DFT results

| formula | functional | remark | ΔE<sub>diss</sub>(0 K) [eV] |
|---|---|---|---|
| Cl⁻ + RuFCl dissociation channel of isolated RuFCl<sub>2</sub>⁻ | ωB97M-V//ωB97X-D3(BJ) | not checked against measurements | 2.34 |
| gas-phase dissociation AlMe2(OMe)⁺ → AlMe(OMe)⁺ + CH3 | ωB97M-V//ωB97X-D3(BJ) | not checked against measurements | 0.82 |
| reaction B(CF<sub>3</sub>)Cl<sub>2</sub>⁺(g) → BCl<sub>2</sub>⁺(g) + CF<sub>3</sub>(g) | ωB97M-V//ωB97X-D3(BJ) | not checked against measurements | 0.42 |
| gas-phase dissociation SnMeCl2⁻ → SnMeCl⁻ + Cl | ωB97M-V//ωB97X-D3(BJ) | not checked against measurements | 4.47 |
| Cl⁻ + Sn(GeH<sub>3</sub>)Cl<sub>2</sub> dissociation channel of isolated Sn(GeH<sub>3</sub>)Cl<sub>3</sub>⁻ | ωB97M-V//ωB97X-D3(BJ) | not checked against measurements | 1.96 |
| gas-phase unimolecular decomposition of the AlHBr<sub>2</sub> cation to AlHBr + Br⁺ | ωB97M-V//ωB97X-D3(BJ) | not checked against measurements | 5.71 |
| the gas-phase dissociation Mo(OAc)3⁺ → Mo(OAc)2⁺ + OAc | ωB97M-V//ωB97X-D3(BJ) | not checked against measurements | 4.31 |
| the gas-phase dissociation PdO⁺ → Pd + O⁺ | ωB97M-V//ωB97X-D3(BJ) | not checked against measurements | 7.04 |